First-principles data

crystal & space group & theory & cell volume per atom [Å³ per atom] \\
\hline
LaInTe2 & R3m & r²SCAN & 38.2 \\